Compound & Symmetry & Case & Method & Remark & Zero phonon line (hole capture at charge 0) [eV] & Relaxation energy (hole capture at charge 0) [eV] & Mean phonon energy (hole capture at charge 0) [meV] & Lower bound on the Huang Rhys factor (hole capture at charge 0) & Classical barrier to nonradiative capture (hole capture at charge 0) [eV] & Emission peak if radiative (hole capture at charge 0) [eV] \\
\hline
monoclinic ZrO2 & P21/c & interstitial K & HSE06 hybrid DFT & a lower state may be missing; the carriers may be the host's own; this method missed its lab check on levels & 4.85 & 0.69 & 72 & 9.5 & 6.31 & 4.17 \\